Calculated properties

r²SCAN+D3(BJ) predicts that TeSO₄ [C2/c] has a hole effective mass (harmonic mean over directions) of 2.401 m_e. r²SCAN+D3(BJ) gives C4H11NO2Te [Pmn21] (remark: doubtful: it relaxed to a cell whose proportions differ from the given one's by over 8%) a hole effective mass (harmonic mean over directions) of 1.550 m_e. r²SCAN+D4 predicts that C₁₆H₄Br₄N₄ [P-1] (remark: doubtful) has a hole effective mass (harmonic mean over directions) of 1.032 m_e. r²SCAN+D4 predicts that In₂SeS [P-6m2] (-1% biaxial strain in the (0001) plane) has a hole effective mass (harmonic mean over directions) of 0.324 m_e, an E(ε) − E(0) of 2.022 meV per atom and an average in-plane normal stress (+ tensile, − compressive) of -0.985 GPa.